First-principles data

compound  system  functional  max. Ir-C bond length (adsorbate) [Å]  longest intra-adsorbate C-C bond length [Å]
Ir(MeCp)(cod) adsorbed on Ir(111) precovered with 0.6 (MeCp) per nm²  1.61 nm² cell, cod: 1,5-cyclooctadiene  rev-vdW-DF2  2.31  1.54